| compound | symmetry | functional | remark | result |
|---|---|---|---|---|
| Ba2 Mg2 O2 Se1 Te1 | P3m1, No. 156 | SevenNet-0 (machine-learned potential) | - | elastic stiffness constant C$_{44}$ 21.98 GPa; Hill-averaged Poisson ratio 0.325; polycrystalline P-wave velocity 4.125 km s⁻¹; polycrystalline transverse sound velocity 2.102 km s⁻¹; elastic-constant Debye temperature T$_{D}$ 234.8 K |
| Mg1 Mn2 O7 Zn4 | R3m, No. 160 | MACE-MPA-0 (machine-learned potential) | not the ground state | elastic stiffness constant C$_{44}$ 27.18 GPa; Hill-averaged Poisson ratio 0.367; polycrystalline P-wave velocity 5.921 km s⁻¹; polycrystalline transverse sound velocity 2.711 km s⁻¹; elastic-constant Debye temperature T$_{D}$ 388.2 K |
| NbMoN | P31m | MACE-MPA-0 (machine-learned potential) | - | elastic stiffness constant C$_{44}$ 72.45 GPa; Hill-averaged Poisson ratio 0.366; polycrystalline P-wave velocity 6.427 km s⁻¹; polycrystalline transverse sound velocity 2.955 km s⁻¹; elastic-constant Debye temperature T$_{D}$ 422.1 K |
| Cu2 Sc3 Zn3 | P$\bar{6}$2m, No. 189 | PET-OMAD-S (machine-learned potential) | - | elastic stiffness constant C$_{44}$ 51.19 GPa; Hill-averaged Poisson ratio 0.324; polycrystalline P-wave velocity 4.793 km s⁻¹; polycrystalline transverse sound velocity 2.444 km s⁻¹; elastic-constant Debye temperature T$_{D}$ 318.9 K |
| stannite Ag2ZnGeS4 | - | PET-MAD-S 1.6 (machine-learned potential) | - | elastic stiffness constant C$_{44}$ 24.58 GPa; highest phonon frequency at q = 0 for the cell used in the calculation 358.6 cm^-1; Hill-averaged Poisson ratio 0.353; polycrystalline P-wave velocity 4.306 km s⁻¹; polycrystalline transverse sound velocity 2.051 km s⁻¹; elastic-constant Debye temperature T$_{D}$ 247.2 K |
| Ga1 Li2 Se4 Tl1 | I$\bar{4}$, No. 82 | PET-OMAD-S+D3(BJ) (machine-learned potential) | - | elastic stiffness constant C$_{44}$ 19.96 GPa; Hill-averaged Poisson ratio 0.338; polycrystalline P-wave velocity 3.264 km s⁻¹; polycrystalline transverse sound velocity 1.615 km s⁻¹; elastic-constant Debye temperature T$_{D}$ 187.9 K |
| LuZnPO | R-3m | MACE-MPA-0 (machine-learned potential) | - | elastic stiffness constant C$_{44}$ 44.87 GPa; Hill-averaged Poisson ratio 0.291; polycrystalline P-wave velocity 4.931 km s⁻¹; polycrystalline transverse sound velocity 2.676 km s⁻¹; elastic-constant Debye temperature T$_{D}$ 352.7 K |
| O2 Sb2 Se1 | I4/mmm, No. 139 | DFT-PBEsol | - | elastic stiffness constant C$_{44}$ 2.04 GPa; Hill-averaged Poisson ratio 0.395 |
| FeNiF6 | R-3 | PET-OMat-S (machine-learned potential) | - | elastic stiffness constant C$_{44}$ 58.31 GPa; Hill-averaged Poisson ratio 0.152; polycrystalline P-wave velocity 5.005 km s⁻¹; polycrystalline transverse sound velocity 3.207 km s⁻¹; elastic-constant Debye temperature T$_{D}$ 452.8 K |
| Mg3 Se4 Zn1 | P4/mmm, No. 123 | SevenNet-l3i5 (machine-learned potential) | - | elastic stiffness constant C$_{44}$ 36.14 GPa; Hill-averaged Poisson ratio 0.286; polycrystalline P-wave velocity 4.922 km s⁻¹; polycrystalline transverse sound velocity 2.695 km s⁻¹; elastic-constant Debye temperature T$_{D}$ 326.6 K |
| Zr3Pt2LiZn3 | P-62m | PET-OMAD-S (machine-learned potential) | - | elastic stiffness constant C$_{44}$ 76.64 GPa; Hill-averaged Poisson ratio 0.308; polycrystalline P-wave velocity 4.393 km s⁻¹; polycrystalline transverse sound velocity 2.312 km s⁻¹; elastic-constant Debye temperature T$_{D}$ 300.5 K |
| As1 Co1 Pd1 | F$\bar{4}$3m, No. 216 | DFT-PBEsol | - | elastic stiffness constant C$_{44}$ 45.77 GPa; Hill-averaged Poisson ratio 0.452 |
| B8 Sc1 V3 | P6/mmm, No. 191 | PET-OMat-S (machine-learned potential) | - | elastic stiffness constant C$_{44}$ 219.0 GPa; Hill-averaged Poisson ratio 0.145; polycrystalline P-wave velocity 10.85 km s⁻¹; polycrystalline transverse sound velocity 6.995 km s⁻¹; elastic-constant Debye temperature T$_{D}$ 1127 K |
| Bi1 Ga1 Te2 | R$\bar{3}$m, No. 166 | DFT-PBEsol | - | elastic stiffness constant C$_{44}$ 48.43 GPa; Hill-averaged Poisson ratio 0.202; polycrystalline P-wave velocity 3.251 km s⁻¹; polycrystalline transverse sound velocity 1.986 km s⁻¹; elastic-constant Debye temperature T$_{D}$ 211.1 K |
| In1 Pt6 Ti1 | P4/mmm, No. 123 | SevenNet-0 (machine-learned potential) | - | elastic stiffness constant C$_{44}$ 50.22 GPa; Hill-averaged Poisson ratio 0.393; polycrystalline P-wave velocity 3.977 km s⁻¹; polycrystalline transverse sound velocity 1.671 km s⁻¹; elastic-constant Debye temperature T$_{D}$ 223.0 K |
| Co1 In2 Pd1 Ti2 Zn2 | P$\bar{4}$m2, No. 115 | PET-OMat-S (machine-learned potential) | - | elastic stiffness constant C$_{44}$ 42.69 GPa; Hill-averaged Poisson ratio 0.391; polycrystalline P-wave velocity 4.413 km s⁻¹; polycrystalline transverse sound velocity 1.866 km s⁻¹; elastic-constant Debye temperature T$_{D}$ 249.4 K |